We ran transition-state theory on rev-vdW-DF2//r²SCAN+rVV10 on the etch step (*Si)SiF3 + HCl(g) → *SiH + SiClF3(g) (HCl breaking the last Si-Si back bond; once the site has reacted with 2 F2) on Si(111) surface with each topmost Si atom bonded to one F atom (1.15 nm² surface cell) (remark: r2SCAN+rVV10 missed its lab check on barriers; a lower path may exist; an adsorbed atom starts beneath the surface; other bonds change too) and found that its common logarithm of the rate in s⁻¹ per empty site for crossing the barrier from the gas at 1 Torr and 25 °C is -20.1, its common logarithm of the rate in s⁻¹ per empty site for crossing the barrier from the gas at 1 Torr and 250 °C is -10.3 and its common logarithm of the rate in s⁻¹ per empty site for crossing the barrier from the gas at 1 Torr and 600 °C is -4.9.